{"compound": "YPu2F11", "space_group": "Ibam", "method": "r2SCAN+U", "field gradient Vzz (Y) [×10²¹ V/m²]": 6.14, "field gradient's asymmetry (Y)": 0.22}